Simulation summary

According to r2SCAN+rVV10, a neutral H interstitial (H$_\text{i}$) in Nb$_2$CN in P3m1 (36-atom cell, from the pure elements) (remark: doubtful: it includes the strain energy of another functional's geometry) has a defect formation enthalpy ΔH$_f$ of -0.57 eV.

At the r2SCAN level, the (11$\bar{2}$0) facet of Ba$_2$N (barium nitride) in R$\bar{3}$m (11.8 Å film) shows a density of electronic states g(E) within roughly 0.2 eV on either side of the Fermi level of 0.365 states/eV per atom.